DFT results

compound & symmetry & functional & remark & result \\
\hline
sodium manganese chloride Na2Mn5Cl12 & P2/m & r²SCAN+U+rVV10 & - & formation energy -1.7 eV per atom \\
barium rhenium fluoride BaReF6 & R-3 & r2SCAN & the magnetic order is undecided & magnetic moment 0.0 μB per atom \\
sodium lanthanum cadmium oxide NaLa3CdO6 & R-3c & r²SCANh & - & formation energy -2.9 eV per atom \\
thallium silver vanadium oxide TlAgV2O6 & C2/c & r2SCAN & - & share of O p in the valence edge 26 %; share of Ag d in the valence edge 62 % \\